* Cd2Hg3Se3Te2 (R3m): MACE-MPA-0 (machine-learned potential) heat of formation -0.34 eV per atom
* Zr4Co7Ge6 (Im-3m), under biaxial strain of +3.6% in the (111) plane, other dimensions fixed: PBE mean nearest-neighbour distance 2.552 Å, distance from cobalt to the closest atom in its first coordination shell 2.453 Å, longest Co bond length in the first coordination shell 2.595 Å
* ScVAs2 (R-3m), +1.6% biaxial strain parallel to (0001): PET-OMat-S (machine-learned potential) mean atomic volume 18.4 Å³/atom
* Al2CO (Ima2): r2SCAN (remark: doubtful: the gap is so narrow that the bands may be inverted) hole effective mass m_h* harmonically averaged over directions 0.403 mₑ
* BiAs (R3m): PBE heat of formation -0.03 eV per atom
* NiF2 (P4_2/mnm), same cell size and shape as MnF2: SevenNet-l3i5 (machine-learned potential) bulk modulus B_0 61 GPa [measured: unstrained NiF2 (rutile, P42/mnm): bulk modulus = 120.71 GPa (300 K, adiabatic, Hill average from single-crystal elastic constants, ultrasonic pulse)]
* InScAl2N4 (P3m1), -1% biaxial strain parallel to (10-10): rVV10 hole effective mass m_h* harmonically averaged over directions 0.824 mₑ, E_strained − E_unstrained 2.293 meV/atom, ⟨σ_∥⟩ (tension positive) -2.830 GPa
* TiMnO4 (Cmmm): PET-OMat-S (machine-learned potential) Hill-averaged shear modulus G_H 78.91 GPa, modulus of elasticity (Hill average) 209.2 GPa, ν_VRH 0.326, polycrystalline P-wave velocity 8.220 km s⁻¹, speed of sound (shear waves, polycrystal) 4.178 km s⁻¹, elastic-constant Debye temperature T_D 642.5 K
* PbZrO3 (Pm-3m), on the lattice of PbTiO3: PBEsol calculated band-gap energy 2.31 eV
* BaAl2SnO6 (I-42m): revTPSS calculated min. direct gap 0.749 eV
* monoclinic HfO2: HSE06@PBE calculated band-gap energy 5.86 eV [measured: band gap = 5.8 eV (monoclinic)]
* CuFe2Se4 (Fd-3m): LDA volumetric mass density 7.018 g/cm^3, mean nearest-neighbour distance 2.307 Å, a-axis lattice constant 9.760 Å, mean distance between the iron site and the 6 closest atoms 2.340 Å
* YScGaN3 (P3m1): SevenNet-l3i5 (machine-learned potential) mean atomic volume 12.1 Å³/atom
* NiCu2Zn (P4/mmm): PBEsol density of states within about 0.2 eV of the Fermi energy 0.280 states/eV per atom, ⟨v_F⟩ 6.342 10⁵ m/s
* In5N2P3 (Cm), -2% biaxial strain parallel to (11-20): r2SCAN a-axis lattice constant 6.640 Å, lattice parameter b 3.980 Å, length of lattice vector c 16.02 Å, volumetric mass density 5.505 g/cm^3, mean nearest-neighbour distance 2.302 Å, distance from phosphorus to the closest atom in its first coordination shell 2.458 Å
* ScInGaN3 (P3m1): HSE06 calculated band-gap energy 2.69 eV
* Cs4SeS4 (P-43m), +4.5% biaxial strain parallel to (111): PBEsol a-axis lattice constant 7.035 Å, volumetric mass density 3.541 g/cm^3, mean nearest-neighbour distance 2.879 Å, distance from cesium to the closest atom in its first coordination shell 3.437 Å, longest Cs bond length in the first coordination shell 3.852 Å, strain perpendicular to the (111) plane -4.110 %
* WMoO6 (Cmm2), +3% uniaxial strain along [001]: WC calculated min. direct gap 0.827 eV
* BaSrTiSnO6 (Pmmm), at 7.5 GPa: r2SCAN (remark: without LO-TO splitting) highest Γ-point phonon frequency 819 1/cm
* Ba2TiSnO6 (P4/mmm), -1% biaxial strain parallel to (110): PBE (remark: doubtful) electron band mass 0.42 mₑ
* Ga2AlB3N6 (Amm2), under 3 GPa: HSE06@PBE calculated min. direct gap 3.618 eV
* TiGePTe2, 2D sheet, biaxial strain ε_∥ = -2%: PBEsol mean nearest-neighbour distance 2.635 Å, vertical distance between the top and bottom atoms 6.953 Å, distance from germanium to the closest atom in its first coordination shell 2.612 Å, longest Ge bond length in the first coordination shell 2.840 Å
* ordered Cd0.5Zn0.5Br2, 2D sheet: HSE06 electron affinity (EA) 3.12 eV
* Ag2In2SeTe3 (C2), -1.2% biaxial strain in the (001) plane: B3LYP calculated min. direct gap 1.277 eV
* CaCdPI (Pmm2), under 1 GPa: PBE mean atomic volume 35.9 Å³/atom
* Ca2OsH6 (Fm-3m), +2% biaxial strain parallel to (110): r2SCAN mean atomic volume 10.8 Å³/atom
* ScLuO3 (P-3m1): RPBE calculated band-gap energy 3.66 eV
* 57R-SiC (R3m): SevenNet-l3i5+D3(BJ) (machine-learned potential) heat of formation -0.32 eV per atom [measured: SiC (β, cubic, F-43m): formation enthalpy = -65.3 kJ/mol (298 K)]
* FePdNi2 (P4/mmm): PBEsol net magnetization 1.15 Bohr magnetons per atom
* zinc-blende SnC, under 4 GPa: PBEsol calculated band-gap energy 0.77 eV
* Na2HCl (R-3m), +2% biaxial strain in the (0001) plane: LDA E_strained − E_unstrained 2.259 meV/atom, ⟨σ_∥⟩ (tension positive) 1.020 GPa
* TlGaTe2, 2D sheet, uniaxial strain of -0.75% in the sheet plane, transverse to the shortest primitive vector: PBEsol calculated min. direct gap 0.638 eV